formula, space group, method, formation energy per atom [eV per atom]
hexagonal Cs2VF6, "P63mc, no. 186", r2SCAN+rVV10, -3.3
ScRh2Cu, Fm-3m, DFT (r2SCAN), -0.5
monoclinic Be2BPO6, "P21, no. 4", DFT (r2SCAN), -2.6
monoclinic RbCr2F6, "C2/c, no. 15", r2SCAN+U, -3.0